First-principles data

BEEF-vdW gives Sc2IrNi2Pt [P-1] a computed band gap E_g of 0.0 eV.
MACE-MPA-0 (machine-learned potential) predicts that Sc2RePt3Si4 [P-4m2] (remark: without LO-TO splitting) has an ω_max(Γ) of 417 cm-1.
TASK predicts that Cd5HgO6 [C2/m] (remark: doubtful: the gap is so narrow that the bands may be crossed or inverted) has a computed direct band gap of 0.108 eV.
r²SCAN gives Y3As2 [No. 166] a mass per unit volume of 4.938 g cm⁻³, a mean nearest-neighbour distance of 2.844 Å, a unit-cell parameter a of 4.061 Å, a c-axis length of 29.43 Å and an avg. NN distance at the As site (6 neighbors) of 2.865 Å.
r2SCAN+rVV10 gives ordered Sc0.5In0.5N [No. 156] (-3.6% uniaxial strain along [0001], other dimensions held) an electron effective mass of 0.22 m_0.
GGA-PBEsol predicts that Zn2Ag2Sr3As4 [No. 164] (on the lattice of Sr3Ag2Zn2P4) has a DOS near E_F (about ±0.4 eV) of 0.134 states/eV per atom.
GGA-PBEsol predicts that CsNaCd2Sb2 [P-3m1] has a DOS near E_F (about ±0.2 eV) of 0.071 states/eV per atom, a Hill-averaged shear modulus G_H of 15.82 GPa, an E_VRH of 39.63 GPa, an elastic stiffness coefficient c11 of 68.51 GPa, an elastic stiffness coefficient c12 of 22.21 GPa and an elastic stiffness coefficient c13 of 13.30 GPa.
r²SCAN predicts that GaNiSe2 [No. 38] has a mean atomic volume of 21 Å3/atom.
r²SCAN predicts that Rh2CoAl4 [P4/mmm] has an elastic stiffness coefficient c33 of 276.0 GPa, an elastic stiffness coefficient c44 of 82.97 GPa, a VRH Poisson's ratio of 0.304, a longitudinal wave velocity of the polycrystalline aggregate of 6.574 km s⁻¹, a polycrystalline shear wave velocity of 3.486 km s⁻¹ and a θ_D from elastic constants of 480.5 K.
HISS gives ordered ZnSn0.5Si0.5O3 [No. 146] (remark: without LO-TO splitting) an ω_max(Γ) of 821 cm-1.
r²SCAN gives Cu2LuLaO6 [No. 155] (at 4 GPa) a unit-cell parameter a of 5.414 Å, a c-axis length of 12.74 Å, a mass per unit volume of 8.270 g cm⁻³, a mean nearest-neighbour distance of 2.005 Å, a minimum first-shell distance around Cu of 1.921 Å and a largest Cu–ligand distance in the first coordination shell of 1.949 Å.
optB86b-vdW gives NaCl-type YSb a DOS near E_F (about ±0.2 eV) of 0.144 states/eV per atom.